DFT results

When the N₂ interstitial in amorphous InGaZnO₄ with a low mass density of 5.24 g cm⁻³ (site next to a void, relaxing at q = 0 to an N₂ molecule with no N–metal bonds, Fermi level at the CBM, referenced to gas-phase N₂) is calculated with DFT (r2SCAN) (remark: a learned potential made the glass; not checked against measurements; without dispersion; one site in one model), the formation energy in charge state 0 is -0.15 eV.